DFT results

Task: estimate the PBEsol result for intermetallic ZrVMn (space group Imma) (remark: doubtful: it includes the strain energy of another functional's geometry).
Answer: ΔE_f -0.20 eV atom⁻¹

Q: What does PBEsol give for Li₂SnCl₆ (lithium tin chloride) (space group Fm3̄m)?
A: The ΔE_f is -1.20 eV atom⁻¹.

Q: What does rVV10 give for ordered CdS₀.₅Se₀.₅ (space group Amm2)?
A: The ΔE_f is -0.44 eV atom⁻¹.

Q: What does SevenNet-0 (machine-learned potential) give for Pb₂NbSnO₆ (lead niobium tin oxide) (space group Pmm2)?
A: The ΔE_f is -1.71 eV atom⁻¹.

Task: estimate the revTPSS result for LaYSb₂ (lanthanum yttrium antimonide) (space group P4/mmm).
Answer: ΔE_f -1.24 eV atom⁻¹

Task: estimate the MACE-MPA-0 (machine-learned potential) result for hexagonal GaTe (space group P63/mmc) (remark: doubtful: it includes the strain energy of another functional's geometry).
Answer: ΔE_f -0.39 eV atom⁻¹
Measurements on GaTe (C2/m) find a formation enthalpy of -78 kJ/mol (298 K, calorimetry).

Q: What does PBEsol give for ordered Ta₀.₅Nb₀.₅P (space group C2) (atomic ordering with C2 symmetry)?
A: The ΔE_f is -1.07 eV atom⁻¹.

Task: estimate the MACE-MPA-0 (machine-learned potential) result for SnBaO₂Cl₂ (space group P4mm).
Answer: ΔE_f -1.74 eV atom⁻¹